r2SCAN+rVV10 run on LiMgPdSb (F-43m) finished: density = 6.16 g/cm³, cohesive energy = 3.16 eV/atom, states at Fermi level = 0.081 per eV per atom
r2SCAN+D4 run on CdI2-type HfTe2 finished: shear modulus = 19 GPa, Young's modulus = 45 GPa
RPBE run on Fe6Ge2B(10-10) slab (P-62m) finished: adsorption energy of O by RPBE = -0.34 eV, adsorption energy of C by RPBE = 2.31 eV, adsorption energy of C less that of O by RPBE = 2.65 eV
r2SCAN run on PdMgCe (P-62m) finished: theoretical band gap = 0.0 eV